DFT results

Mo2RuCu [P4mm] by HISS → calculated electronic band gap 0.00 eV
TiMnFePt [F4̄3m, #216] by r²SCAN → density of states within about 0.2 eV of the Fermi energy 0.340 states/eV per atom, average electron speed at the Fermi level 3.641 10⁵ m/s, electron spin polarization in an energy window around EF 68.65 %, largest local magnetic moment (spin contribution) 3.517 Bohr magnetons
In3AlAs2Sb2 [P3m1], (11-20) surface, 6.6 Å film by DFT-LDA (remark: doubtful: it includes the strain energy of another functional's geometry) → surface formation energy 0.50 J/m2
Ta₃Si₅C₈ [Pm, #6], substitutional Al on the Si site (Al_Si) (site 4 of 5), 1 of 10 replaced by PET-OMAD-S (machine-learned potential) → substitution energy -0.61 eV
W₂Fe₃Si(101̄0) surface [P6₃/mmc, #194], d_slab = 12.2 Å by GGA-PBEsol → density of states within about 0.2 eV of the Fermi energy 1.225 states/eV per atom, electron spin polarization in an energy window around EF -27.48 %, largest local magnetic moment (spin contribution) 2.318 Bohr magnetons
Rb2ReBr6 [Fm-3m], (110) surface, 11.1 Å film by HISS (remark: not the ground state) → magnetization M 0.33 μ_B/atom
Zn₄Al(0001) surface [R3̄m, #166], d_slab = 10.9 Å by DFT-LDA (remark: doubtful: it includes the strain energy of another functional's geometry) → surface formation energy 0.92 J/m2
Zr3Ga3Al, (100) film, about 10 Å thick (on the ordered crystal's own axes), with In for the outermost Al by GGA-PBEsol → density of states within about 0.2 eV of the Fermi energy 0.471 states/eV per atom
Ge₃As₂P [C2/m, #12] by r²SCAN+D3(BJ) → lattice parameter a 15.78 Å, unit-cell edge length b 3.728 Å, lattice parameter c 9.504 Å, mass per unit volume 4.862 g/cc, mean nearest-neighbour distance 2.393 Å, angle β between the conventional lattice vectors a and c 103.1 °
PdPtSb2 [P-3m1], Si substituting for Sb, 1 in 18 by WC → density of states within about 0.4 eV of the Fermi energy 0.461 states/eV per atom
ZrVO4F [C2/m], neutral Zr-on-V antisite, 28-atom cell by HSE (remark: doubtful) → calculated width of the largest electronic gap close to EF 2.256 eV
Co₄Pt₅Cu [P4/mmm, #123] by HSE (remark: doubtful: it relaxed to a cell whose proportions differ from the given one's by over 8%) → ΔHf -0.44 eV per atom
SrPdAs [P6₃/mmc, #194], substitutional Co on the Pd site (Co_Pd), 1 of 8 replaced by optB88-vdW (remark: doubtful) → density of states within about 0.4 eV of the Fermi energy 0.550 states/eV per atom
Ti₅MoRu₄ [P4/mmm, #123] by MACE-MPA-0 (machine-learned potential) (remark: without LO-TO splitting) → highest Γ-point phonon frequency 338 cm⁻¹
MgMnRhPt(110) surface [F4̄3m, #216], d_slab = 4.3 Å by GGA-PBEsol → magnetization M 1.00 μ_B/atom
CaZn₂Bi₂(101̄1) surface [P3̄m1, #164], d_slab = 10.4 Å by HSE (remark: doubtful: it includes the strain energy of another functional's geometry) → surface formation energy 0.26 J/m2